DFT results

Ba2AgAuAs2 (space group P-6m2) by DFT (PBEsol) → bulk modulus 56 GPa
Y<sub>8</sub>GaSe<sub>4</sub>S<sub>3</sub> (space group R-3m) by DFT (PBEsol) → bulk modulus 86 GPa
tetragonal Zr<sub>2</sub>Cu(110) slab, 4.5 Å film by DFT (PBEsol) → surface energy 1.85 J/m²
Rb<sub>2</sub>SnZn<sub>2</sub>Te<sub>4</sub>(010) slab (space group C2/m), 6.7 Å film by HSE06 hybrid DFT → calculated band gap 1.74 eV
Hf4ZnN2S (space group P-6m2) by DFT-LDA → density of states within about 0.4 eV of the Fermi level 0.313 states/eV per atom
Sn4S3SeTe4 (space group Cm), neutral Sn vacancy (site 3 of 3), 48-atom cell by DFT-LDA → density of states within about 0.4 eV of the Fermi level 0.380 states/eV per atom
wurtzite zinc monosulfide (space group P6<sub>3</sub>mc), substitutional vanadium impurity at the zinc site, 1 in 24 by DFT (PBEsol) → net spin moment of the cell 3 μB, largest spin moment on one atom 2.244 μB
Ga<sub>2</sub>SSe<sub>2</sub> (space group Cm) by DFT (PBEsol) → volume 23.5 Å³ per atom
V5S4 (space group I4/m), Ni substituting for V (7-fold site), 1 in 15 by r2SCAN meta-GGA → lattice constant a 8.894 Å, lattice constant c 3.197 Å, mean distance from the doped site to its 7 nearest neighbours 2.467 Å, change in volume per atom 0.116 %
ordered Si<sub>0.5</sub>Ge<sub>2.5</sub>N<sub>4</sub> (space group Pm), Si<sub>Ge</sub><sup>0</sup> (site 2 of 5), 28-atom cell, from the pure elements by PBEsol+D3 (remark: doubtful: it includes the strain energy of another functional's geometry) → defect formation energy -2.77 eV
Y<sub>6</sub>P<sub>3</sub>TeSe<sub>2</sub> (space group P-1), Cl<sub>P</sub> (site 2 of 2), 1 in 9 by r2SCAN meta-GGA → substitution energy 0.99 eV
KN<sub>3</sub> (potassium azide) (space group R-3m) by HSE06 hybrid DFT → calculated band gap 5.39 eV
ZnIn<sub>2</sub>TiO<sub>6</sub> (space group R3), V<sub>In</sub><sup>0</sup> (site 2 of 2), 40-atom cell by DD-RSH-CAM (remark: doubtful) → calculated widest gap near the Fermi level 3.492 eV
Ti3CrTe8 (space group R-3m), neutral Cr-on-Ti antisite, 24-atom cell by HSE06 hybrid DFT → net spin moment of the cell 8.3 μB, largest spin moment on one atom 3.331 μB
MgYAu<sub>2</sub>(10-10) slab (space group P6<sub>3</sub>/mmc), 12.0 Å film by HSE06 hybrid DFT (remark: doubtful) → density of states within about 0.2 eV of the Fermi level 0.422 states/eV per atom
Mo2V2Se7Te (space group Cm), neutral Se vacancy (site 6 of 7), 24-atom cell, from the pure elements by r2SCAN+rVV10 (remark: doubtful: it includes the strain energy of another functional's geometry) → defect formation energy 2.47 eV